Calculated properties

| compound | space group | method | effective mass of electrons [mₑ] | lab value |
|---|---|---|---|---|
| half-Heusler TiNiSn | F-43m | PBE | 0.79 | electron mass = 1.9 m_e (half-Heusler, polycrystal, 1.3e+19 carriers per cm³, 298 K, density-of-states, derived from Seebeck coefficient and carrier density, minor Ti6Sn5 and Sn phases, Seebeck and Hall) |